Formula; Symmetry; Case; Functional; Ballistic conductance per area (across the (001) plane) [×10¹⁵ S/m²]; Ballistic conductance per area (across the (110) plane) [×10¹⁵ S/m²]; Ballistic conductance per area (across the (111) plane) [×10¹⁵ S/m²]
YMgCu4; F-43m; r2SCAN-relaxed structure; LAK; 0.524; 0.580; 0.579